Task: estimate the PBEsol + Landauer transport result for Mn substituting for Cu at the (211) twin boundary in θ-CuAl2 (2.71 solute atoms/nm²) (remark: the same calculation in r2SCAN missed its lab check on pure metals' clean boundaries; may include another fault beside the boundary; what a magnetic solute adds depends strongly on the functional; the functionals differ on the solute's moment; may not be converged).
Answer: excess specific resistance relative to the clean boundary 0.236 fΩ m², areal resistance 1.10 fΩ m², average reflection probability R 52.1 % and ballistic Landauer conductance per unit area 0.4728 ×10¹⁵ S/m²